Simulation summary

Formula; Symmetry; Method; Average distance from Co to its 4 nearest neighbors [Å]
orthorhombic barium cobalt iridium arsenide (Ba2CoIr3As4); C222, #21; DFT-r2SCAN; 2.355